Computed values

With HSE06, we obtain for the fluorine–titanium complex (F_i–Ti_Hf) in baddeleyite-type HfO2 (ground-state configuration in each charge state) (remark: the pair may not be bound; the supercell may bias an open shell's anisotropy; not checked against measurements) a strain derivative of the defect formation energy, dE_f/dε, for biaxial tension in the (001) plane, q = -3, EF at the VBM of -120 meV/% and a rate of change of formation energy with axial tensile strain, stress applied along [100] only, charge -3, electron chemical potential at the valence band maximum of -108 meV/%.
With HSE06, we obtain for a rhenium atom occupying a zirconium lattice site in monoclinic ZrO2 in P21/c (ground-state configuration in each charge state) (remark: the supercell may bias an open shell's anisotropy; not checked against measurements) a strain derivative of the defect formation energy, dE_f/dε, for biaxial tension in the (001) plane, q = +1, EF at the VBM of 120 meV/% and a rate of change of formation energy with axial tensile strain, stress applied along [100] only, charge +1, electron chemical potential at the valence band maximum of 55 meV/%.
Calculations on the boron–arsenic complex (B_Si–As_Si) in α-quartz SiO2 (ground-state configuration in each charge state) with HSEsol (remark: the supercell may bias an open shell's anisotropy; not checked against measurements) yield a strain derivative of the defect formation energy, dE_f/dε, for biaxial tension in the (001) plane, q = +1, EF at the VBM of 77 meV/%, a strain derivative of the defect formation energy for uniaxial stress along [100] (tensile strain positive), charge state +1, EF at the VBM, minimum over defect orientations of 31 meV/% and a formation energy change per unit tensile strain under [100] uniaxial stress, highest value over orientations, q = +1, EF at the valence band maximum of 39 meV/%.
With HSE06, we obtain for the carbon–boron complex (C_N–B_Si) in β-Si3N4 (ground-state configuration in each charge state) (remark: the supercell may bias an open shell's anisotropy; not checked against measurements) a strain derivative of the defect formation energy, dE_f/dε, for biaxial tension in the (001) plane, q = -1, EF at the VBM of 15 meV/%, a strain derivative of the defect formation energy for uniaxial stress along [100] (tensile strain positive), charge state -1, EF at the VBM, minimum over defect orientations of -2 meV/% and a formation energy change per unit tensile strain under [100] uniaxial stress, highest value over orientations, q = -1, EF at the valence band maximum of 12 meV/%.